Computed values

compound, symmetry, system, theory, median heat-carrier speed in the most thermally conductive direction [km/s], median relaxation time τ of the heat carriers in the direction of maximum thermal conductivity [ps]
KO3PdSm, "C2/m, monoclinic", temp. 300 K, r2SCAN meta-GGA, 2.7, 13